Calculated properties

The reaction [C2H3O2]* + MoF6 → F* + [C2H3O2]MoF5* at a full inhibitor layer of acetic acid (bound by AcOH → C2H3O2* + ½ H2; 5.6 per nm²), less one molecule per cell, on bare TiN(100) (1.78 nm² cell) was studied in optB88-vdW//r²SCAN+rVV10 (remark: not checked against measurements; other bonds change too), where its reaction energy from the separated reactants to the adsorbed products equals -1.72 eV.
Within DFT-r2SCAN, an O atom (bonded to 2 Ga and 2 Zn; 3.26 Å from the defect) at interstitial H (charge +1; as a hydroxyl; nearest metals Ga at 2.2 Å, Ga at 2.3 Å, Ga at 2.6 Å, Ga at 2.8 Å and Ga at 3.4 Å) in amorphous Ga-Zn oxide (Ga:Zn = 2:1) (remark: not checked against measurements; a learned potential made the glass; without the cell's charged background, about 0.2 eV higher per unit of positive charge; with the core hole its sign may differ) is found to have an initial-state O 1s binding energy relative to the average for oxygen in the defect-free film of -0.30 eV and a ΔE<sub>B</sub>(O 1s, initial state) with respect to the same site in the defect-free cell of 0.12 eV.
Within DFT-r2SCAN, a Ga atom (bonded to 4 O; 3.91 Å from the defect) at an O vacancy (charge +2; the missing O was bonded to 1 In, 1 Ga and 1 Zn; nearest metals Zn at 2.1 Å, Ga at 2.7 Å, In at 2.9 Å, Zn at 3.4 Å and Ga at 3.5 Å) in a-InGaZnO (In:Ga:Zn = 1:2:1) (remark: such values missed their lab check; a learned potential made the glass; includes a lasting rearrangement of the glass) is found to have a ⁷¹Ga quadrupole coupling constant (C_Q) of -17.3 MHz and an asymmetry parameter η of the electric field gradient tensor of 0.83.
pyrrole adsorbed on fluorinated monoclinic HfO2(-111), with 18.3 F per nm² (coverage 0.76 per nm², intact) was studied in r²SCAN+rVV10 (remark: the surface is metastable, as it has a lower form; a bond of the surface opens), where its closest bonding distance of adsorbate C to surface Hf equals 3.06 Å, its shortest hydrogen bond donated by the adsorbate's N-H group, H···F distance equals 1.96 Å, its largest Δd(C-C) on adsorption equals 0.020 Å and its largest C-N bond length change upon adsorption equals -0.015 Å.
Within r²SCAN+rVV10 on rescaled rev-vdW-DF2 geometries, Zr in place of one Al atom in the top plane of the Al-terminated RuAl(100) surface (remark: the same calculation in rev-vdW-DF2 missed its lab check on pure metals) is found to have a substitution energy of Zr for Al relative to bulk Zr and bulk Al of -0.05 eV and an impurity segregation energy, E(this site) − E(same site type 5.8 Å deep) of 0.02 eV.
Within PBE0-D3(BJ)/SMD//B3LYP-D4 with 12 explicit outer waters, the aqueous equilibrium [Ir(OH)3(H2O)3] ⇌ [Ir(OH)4(H2O)2]⁻ + H⁺ (remark: the same calculation in ωB97M-V/SMD missed its lab check; the method's mean absolute error on like measurements is 2.2 log units) is found to have a negative base-10 logarithm of the acid dissociation constant at 25 °C of 8.9.
Within r²SCAN ΔSCF on HSE06 geometries, an O atom (bonded to 2 Zn at 1.87 to 1.96 Å and 1 In at 2.07 Å; 1.7 Å from the defect's centre; at the interface) at interstitial H (charge +1; 1.7 Å into the amorphous HfO2 from the interface) in a stack of amorphous HfO2 on amorphous InGaZnO4 (remark: atoms' shifts narrowly missed their lab check; one small model of the interface) is found to have an O 1s core-electron binding energy shift (ΔCEBE), zeroed at the interior average of the amorphous InGaZnO<sub>4</sub> film without the defect of -0.37 eV.
the gas-phase dissociative electron attachment e⁻ + ReO3H → ReO3 + H⁻ was studied in ωB97M-V//ωB97X-D3(BJ) (remark: not checked against measurements), where its thermochemical reaction threshold ΔE(0 K) equals 2.68 eV.
Within DD-PBE0 on HSE06 geometries, a vacancy of N next to a vacancy of Si in Si2N2O (space group Cmc21) (charge 0, spin 1/2, about C1 symmetry, nucleus: N with 2 Si at 1.71 to 1.72 Å, with the most spin) is found to have an isotropic hyperfine parameter A<sub>iso</sub> of ¹⁴N of 25.8 MHz, an axial part b of the ¹⁴N hyperfine interaction (A∥ = a<sub>iso</sub> + 2b) of 39.7 MHz, an e²Qq/h (¹⁴N) of 5.50 MHz and a Voronoi spin population of the atom of 0.870 electrons.
Within optB88-vdW//rev-vdW-DF2, the reaction iPr-dad* → CH3CH(CH3)NCHCNCH(CH3)CH3* + H* on Si-terminated CoSi2(111) (iPr-dad: 1,4-diisopropyl-1,4-diazabutadiene) (remark: not checked against measurements) is found to have a ΔE<sub>rxn</sub> (species adsorbed separately) of -0.10 eV.
Within transition-state theory on ωB97M(2)//PBE0-D3(BJ), the gas-phase reaction Nb(NEtMe)5 → Nb(NHMe)(NEtMe)4 + C2H4 (remark: not checked against measurements) is found to have a log10 of the HPL rate constant k∞ in s⁻¹ at 200 °C of -18.7, a log10 of the HPL rate constant k∞ in s⁻¹ at 300 °C of -13.1 and a log10 of the HPL rate constant k∞ in s⁻¹ at 400 °C of -9.0.
Within DFT-HSE06, Ru at the Zr position in baddeleyite (zirconium oxide) (total magnetic moment 1 μB for q = -3 and 0 μB for q = -4, metastable configuration at q = -3) (remark: one charge is never the lowest (negative U)) is found to have a generalized coordinate change ΔQ, charge states -3/-4 of 7.95 amu^½ Å and a maximum ionic displacement between the -3 and -4 charge states of 0.97 Å.
the product complex of the gas-phase ligand exchange TiF4 + Al(N(CH3)2)3 → Ti(N(CH3)2)F3 + Al(N(CH3)2)2F (singlet state) was studied in PBE0-D3(BJ)//ωB97X-D3(BJ) (remark: not checked against measurements), where its relative enthalpy at 298 K (vs. separated reactants) equals -205.7 kJ mol⁻¹.
N<sub>2</sub>H<sub>4</sub>* dissociation to NH<sub>2</sub>NH* + H* at the (110) surface of molybdenum was studied in harmonic transition-state theory on rev-vdW-DF2 (remark: this method missed its lab check on barriers), where its log10 k<sub>f</sub>(200 °C) in s⁻¹ equals 8.2, its log10 k<sub>f</sub>(300 °C) in s⁻¹ equals 9.0, its log10 k<sub>f</sub>(400 °C) in s⁻¹ equals 9.6, its log10 of the backward rate constant in site⁻¹ s⁻¹ at 300 °C and unit coverages equals -2.6 and its log10 γ at 300 °C, γ = reaction probability per gas-surface collision equals 0.0.
Within rev-vdW-DF2, BH<sub>2</sub>Cl adsorbed on the Co(0001) surface (remark: this method missed its lab check on binding energies) is found to have a harmonic Gibbs free energy of adsorption at 10 Pa and 200 °C of -0.77 eV, a harmonic Gibbs free energy of adsorption at 10 Pa and 300 °C of -0.51 eV and a harmonic Gibbs free energy of adsorption at 10 Pa and 400 °C of -0.25 eV.
Within DFT-r2SCAN, w-AlN:(Zn,O) with Zn substituting 2.08% of cations and O substituting 2.08% of anions (σ = 0, Al<sub>47</sub>ZnN<sub>47</sub>O SQS (one configuration), homogeneous P reversal, wurtzite → h-BN-like → inverted wurtzite) (remark: not checked against measurements) is found to have a ferroelectric switching barrier of 234.6 meV per formula unit and an energy of the switched state relative to the initial state, with the dopant sites unchanged of 0.0 meV per formula unit.
Sc/Mo co-doped tetragonal ZrO<sub>2</sub> (P42/nmc) with 6.25% Sc and 3.12% Mo on the cation sites (0 GPa, Zr<sub>29</sub>Sc<sub>2</sub>MoO<sub>64</sub> quasirandom supercell, single configuration) was studied in DFT-HSE06 (remark: the same calculation in r2SCAN+rVV10 missed its lab check), where its mean static relative permittivity at constant strain equals 44.7, its minimum principal value of the static relative permittivity tensor at fixed strain equals 19.9, its intermediate principal clamped static permittivity ε^S equals 55.5 and its largest principal static ε<sub>r</sub> at constant strain equals 58.7.
Within DFT-r2SCAN, Si-substituted ZrO<sub>2</sub> (monoclinic, P21/c) with a Si cation fraction of 6.25% (film constrained in plane to the (111) net of the polar phase, biaxially strained by 0%, own lowest-energy orientation, alloy modeled by one Zr<sub>30</sub>Si<sub>2</sub>O<sub>64</sub> SQS) (remark: not checked against measurements; the monoclinic phase is strongly distorted) is found to have a shortest edge length of the pseudo-cubic unit cell of 5.068 Å, a middle pseudocubic lattice parameter of 5.238 Å and a max(a<sub>pc</sub>, b<sub>pc</sub>, c<sub>pc</sub>) of 5.445 Å.
Within r²SCAN+rVV10, the etch step (*O)SiF3 + H2S(g) → *OH + SiF3(SH)(g) (H2S breaking the last Si-O back bond; once the site has reacted with 2 HF) on low-cristobalite SiO<sub>2</sub>(101) carrying 4.9 single silanol (≡Si–OH) sites per nm² (1.63 nm² supercell) is found to have a Si-S distance at the transition state (a bond that the reaction forms) of 2.33 Å, a O-H distance at the transition state (a bond that the reaction forms) of 1.18 Å, a sulfur–hydrogen separation in the transition state for the bond that breaks of 1.70 Å, a silicon–oxygen separation in the transition state for the bond that breaks of 1.80 Å and a lower bound on the wavenumber of the unstable (imaginary) mode at the TS of 867 cm-1.
Within HSE06 ΔSCF, a Zn atom (bonded to 5 O at 1.96 to 2.18 Å; 3.8 Å into the amorphous InGaZnO4 from the interface) in a stack of amorphous SiO<sub>2</sub> film on amorphous InGaZnO<sub>4</sub> (remark: atoms' shifts narrowly missed their lab check; one small model of the interface) is found to have a Zn 2p core-level shift with respect to the mean binding energy in the a-InGaZnO<sub>4</sub> interior of -0.23 eV.
Within LAK on r²SCAN geometries, an In atom (bonded to 5 O; 3.86 Å from the defect) at interstitial H (charge +1; as a hydroxyl; nearest metals Zn at 2.3 Å, Ga at 2.5 Å, Zn at 2.5 Å, In at 2.6 Å and Zn at 2.9 Å) in a-InGaZnO (In:Ga:Zn = 1:1:4) (remark: such values missed their lab check, which had only other elements; a learned potential made the glass; includes a lasting rearrangement of the glass) is found to have a ¹¹⁵In NQCC (C_Q) of 120 MHz.
Within LAK on r²SCAN geometries, an In atom (bonded to 4 O; to 5 O without the defect; 2.69 Å from the defect) at an O vacancy (charge +2; the missing O was bonded to 3 In and 1 Zn; nearest metals In at 2.3 Å, Zn at 2.5 Å, In at 2.7 Å, In at 3.2 Å and In at 3.3 Å) in amorphous In-Zn-O with In:Zn = 1:2 (remark: such values missed their lab check, which had only other elements; a learned potential made the glass) is found to have a ¹¹⁵In NQCC (C_Q) of -261 MHz.
Within rev-vdW-DF2, *SiH<sub>3</sub>N(C(CH<sub>3</sub>)(NCH<sub>3</sub>))(CH<sub>3</sub>) → *SiH<sub>2</sub>N(C(CH<sub>3</sub>)(NCH<sub>3</sub>))(CH<sub>3</sub>) + *H on δ-Ni<sub>2</sub>Si(100) (Ni-term., b < a < c) (remark: not checked against measurements) is found to have a ΔE<sub>rxn</sub> (species adsorbed separately) of -0.35 eV.
Within rev-vdW-DF2, acetic acid adsorbed on Ir(111), with a quarter layer of O in fcc hollows (2×2) (coverage 0.98 per nm², reacted: split into C2H3O (on Ir and O) and OH (on Ir), 1 C-O bond opened) (remark: not checked against measurements; other products may be lower) is found to have an E<sub>ads</sub> for reactive adsorption from the gas phase (negative if exothermic) of -1.22 eV.